We ran DFT-r2SCAN on the Si_Sb defect (site 4 of 4) in In3AlSb4 (R3m) (1/16 substitution) and found that its lattice constant a is 4.533 Å, its lattice constant c is 44.68 Å, its mean distance from the doped site to its 4 nearest neighbours is 2.595 Å and its change in volume per atom is -1.707 %.
We ran DFT-r2SCAN on InGa2Al5N8 (Pmm2) and found that its lattice constant a is 2.946 Å, its lattice constant b is 8.363 Å and its lattice constant c is 5.925 Å.
We ran DFT-r2SCAN on Mg2LaInSi (I4mm) and found that its lattice constant a is 4.460 Å and its lattice constant c is 12.02 Å.
When LaScNiS3 (P21/m) is calculated with DFT-r2SCAN, the lattice constant a is 7.795 Å, the lattice constant b is 3.780 Å and the lattice constant c is 8.309 Å.
We ran DFT-r2SCAN on the Ge_As defect (site 4 of 6) in Ga3Al5As6Sb2 (R3m) (x_Ge = 16.7%) and found that its lattice constant a is 4.091 Å, its lattice constant c is 81.47 Å, its mean distance from the doped site to its 4 nearest neighbours is 2.532 Å and its change in volume per atom is 0.691 %.
We ran DFT-r2SCAN on Sr2RuCoSi2 (P-4m2) and found that its lattice constant a is 4.076 Å, its lattice constant c is 8.774 Å, its density is 4.458 g/cm³, its mean distance to the nearest neighbour is 2.625 Å and its mean distance from Co to its 4 nearest neighbours is 2.313 Å.
When the As_Si defect (9-fold site) in Nb5Si3 (Fmmm) (1/12 substitution) is calculated with DFT-r2SCAN, the lattice constant a is 9.338 Å, the lattice constant b is 9.322 Å, the lattice constant c is 11.88 Å, the mean distance from the doped site to its 9 nearest neighbours is 2.621 Å and the change in volume per atom is 0.298 %.
When the Pb_Ag defect in KAgSe (P4/nmm) (1/8 substitution) is calculated with DFT-r2SCAN, the lattice constant a is 4.540 Å, the lattice constant c is 7.954 Å, the mean distance from the doped site to its 4 nearest neighbours is 2.967 Å and the change in volume per atom is 4.882 %.
We ran DFT-r2SCAN on BeCu2Br4 (I-42m) and found that its lattice constant a is 5.669 Å and its lattice constant c is 10.37 Å.
When BaCaCu2Si2 (P-3m1) is calculated with DFT-PBEsol, the lattice constant a is 4.091 Å and the lattice constant c is 9.071 Å.
We ran DFT-r2SCAN on the Cd_In defect in Zn2InPN4 (Pmn21) (1/4 substitution) and found that its lattice constant a is 6.409 Å, its lattice constant b is 5.498 Å, its lattice constant c is 5.240 Å, its mean distance from the doped site to its 4 nearest neighbours is 2.237 Å and its change in volume per atom is 0.280 %.
When the Zn_In defect in Zr6InAl (P4/mmm) (1/4 substitution) is calculated with DFT-r2SCAN, the lattice constant a is 4.406 Å, the lattice constant c is 8.814 Å, the mean distance from the doped site to its 12 nearest neighbours is 3.109 Å and the change in volume per atom is -1.042 %.
When the Cu_Fe defect in FeCo2 (P-3m1) (1/12 substitution) is calculated with DFT-r2SCAN, the lattice constant a is 3.993 Å, the lattice constant c is 4.887 Å, the mean distance from the doped site to its 8 nearest neighbours is 2.479 Å and the change in volume per atom is -0.078 %.
When the Ag_Cu defect in stannite-type Cu2HgSiTe4 (1/8 substitution) is calculated with DFT-r2SCAN, the lattice constant a is 6.185 Å, the lattice constant c is 11.89 Å, the mean distance from the doped site to its 4 nearest neighbours is 2.740 Å and the change in volume per atom is 1.507 %.
When La3Li3Bi4 (I-43d) is calculated with DFT-PBEsol, the lattice constant a is 10.09 Å, the density is 8.237 g/cm³, the mean distance to the nearest neighbour is 2.886 Å and the mean distance from Bi to its 3 nearest neighbours is 2.800 Å.
We ran DFT-HSE06 on Ni substituting for Ga in zinc-blende GaN (F-43m) (1 in 16) and found that its lattice constant a is 4.494 Å, its mean distance from the doped site to its 4 nearest neighbours is 1.937 Å and its change in volume per atom is -0.233 %.
When Au5Ag (P4/mmm) is calculated with DFT-r2SCAN, the lattice constant a is 2.923 Å and the lattice constant c is 12.27 Å.
When Sb substituting for Te in Mg3HgTe4 (P-43m) (1 in 16) is calculated with DFT-r2SCAN, the lattice constant a is 6.494 Å, the mean distance from the doped site to its 4 nearest neighbours is 2.774 Å and the change in volume per atom is 0.118 %.
We ran DFT-r2SCAN on Fe5Ga (Cmmm) and found that its lattice constant a is 3.984 Å, its lattice constant b is 11.92 Å, its lattice constant c is 3.054 Å, its density is 7.990 g/cm³, its mean distance to the nearest neighbour is 2.488 Å and its shortest distance between two atoms is 2.477 Å.
We ran DFT-r2SCAN on Si substituting for Sb in Sr4Bi2Sb (I-42d) (1 in 4) and found that its lattice constant a is 10.08 Å, its lattice constant c is 10.10 Å, its mean distance from the doped site to its 8 nearest neighbours is 3.499 Å and its change in volume per atom is -0.665 %.
When rock salt PbSe (Fm-3m) is calculated with r²SCAN+rVV10, the lattice constant a is 6.140 Å. Experimentally, it has a = 6.147 Å (300 K).
We ran DFT-r2SCAN on Ca5In (P4/mmm) and found that its lattice constant a is 3.894 Å and its lattice constant c is 15.07 Å.
We ran DFT-r2SCAN on SrCaZnAs2 (Cmc21) and found that its lattice constant a is 4.272 Å, its lattice constant b is 16.63 Å and its lattice constant c is 7.063 Å.
We ran DFT-PBEsol on the Mg_Co defect in Co2AuS4 (I41/amd) (1/8 substitution) and found that its lattice constant a is 6.834 Å, its lattice constant c is 9.656 Å, its mean distance from the doped site to its 6 nearest neighbours is 2.482 Å and its change in volume per atom is 3.208 %.